DFT results

compound & case & method & remark & core-level Mo 3d5/2 binding energy (from the Fermi level, calibrated to one measured line) [eV] & core-level Mo 3d5/2 binding-energy shift (relative to the substrate's own line) [eV] & initial-state part of the Mo 3d5/2 shift (relative to the substrate's own line) [eV] & final-state (screening) part of the Mo 3d5/2 shift (relative to the substrate's own line) [eV] \\
\hline
bare Mo(110) & surface Mo atom (bonded to 10 Mo, and to 2 C of the adsorbate; 0.2 Å above the adsorbate-free surface's top heavy atom; one of 2 alike) beside intact adsorbed tricarbonyl(1,3-cyclohexadiene)ruthenium, coverage 0.89 per nm² & r²SCAN ΔSCF on r²SCAN+rVV10 geometries & its lab check passed, but had no case like this & 227.91 & 0.01 & 0.16 & -0.15 \\